CCHCH(O)CCC adsorbed on Mo(110) / rev-vdW-DF2 / total net Bader charge summed over the adsorbate atoms: -3.10 e / work function change upon adsorption at one adsorbate per 1.12 nm²: -0.25 eV / harmonic ν_max of the adsorbate: 3014 cm⁻¹
adsorbed Si(CH₃)(OC(CF₃)(CHC(CF₃)(O))) on iridium (111) / rev-vdW-DF2 / total net Bader charge summed over the adsorbate atoms: 0.03 e / work function change upon adsorption at one adsorbate per 1.61 nm²: 0.04 eV / harmonic ν_max of the adsorbate: 3029 cm⁻¹
Al(C₂H₅)F on Al-terminated RuAl(100) / rev-vdW-DF2 / total net Bader charge summed over the adsorbate atoms: 0.25 e / work function change upon adsorption at one adsorbate per 1.07 nm²: 0.08 eV / harmonic ν_max of the adsorbate: 2964 cm⁻¹
Cl/β-Si₃N₄(0001) (6.0 NH₂ nm⁻², 6.0 NH nm⁻²), surface concentration 0.67E14 cm-2 / r2SCAN+rVV10 (remark: a self-trapped state could be lower; the gap nearly closes, so it's sensitive to the cell and method) / q_ads (Bader, net): -0.78 e / shift in the local vacuum level above the surface upon adsorption: 1.54 eV / adsorbate spin magnetic moment from Hirshfeld partitioning (absolute value): 0.01 μ_B
WO(C2H5)F3 adsorbed on W(110) / rev-vdW-DF2 / total net Bader charge summed over the adsorbate atoms: -1.76 e / work function change upon adsorption at one adsorbate per 1.14 nm²: -0.15 eV / harmonic ν_max of the adsorbate: 2994 cm⁻¹
TiCp adsorbed on Si-terminated C49-TiSi2(021) (axes a < c < b) / rev-vdW-DF2 / total net Bader charge summed over the adsorbate atoms: 0.80 e / work function change upon adsorption at one adsorbate per 1.36 nm²: -0.40 eV / harmonic ν_max of the adsorbate: 3155 cm⁻¹
acetic acid adsorbed on hydroxylated monoclinic ZrO2(-111), with 4.5 bridging OH per nm², coverage 0.75 per nm², intact / r2SCAN+rVV10 (remark: at best metastable, as a reacted form is lower in r2SCAN+rVV10; a bond of the surface opens) / q_ads (Bader, net): -0.03 e / shift in the local vacuum level above the surface upon adsorption: -0.12 eV
SiH4 adsorbed on Rh(111) precovered with 6.0 Cl per nm², 1.01 nm² cell / rev-vdW-DF2 (remark: a pose with a barely broken bond is lower; an adsorbed state may be short-lived; it may split as it lands) / total net Bader charge summed over the adsorbate atoms: 0.51 e / Δφ on adsorption: 0.13 eV / harmonic ν_max of the adsorbate: 2162 cm⁻¹
aniline adsorbed on Si(111), with one H on each top Si atom, non-dissociative adsorption, θ = 0.87 nm⁻² / r2SCAN+rVV10 / q_ads (Bader, net): 0.01 e / shift in the local vacuum level above the surface upon adsorption: 0.19 eV
Ru(acac)3 adsorbed on bare Ru(0001), coverage 0.63 per nm², intact / r2SCAN+rVV10 (remark: partly dissociated, with a bond stretched by over 18%) / q_ads (Bader, net): -1.38 e / ΔΦ: -1.59 eV / adsorbate spin magnetic moment from Hirshfeld partitioning (absolute value): 0.00 μ_B
Ta(NtBu)(NEtMe)3 adsorbed on α-cristobalite SiO2(101) with 4.9 single silanols per nm², coverage 0.61 per nm², intact / r2SCAN+rVV10 / q_ads (Bader, net): 0.11 e / shift in the local vacuum level above the surface upon adsorption: -0.57 eV
SiMeCl3 adsorbed on bare Co(0001), non-dissociative adsorption, θ = 1.19 nm⁻² / r2SCAN+rVV10 (remark: at best metastable, as a reacted form is lower in r2SCAN+rVV10) / q_ads (Bader, net): -0.04 e / ΔΦ: -0.72 eV / adsorbate spin magnetic moment from Hirshfeld partitioning (absolute value): 0.05 μ_B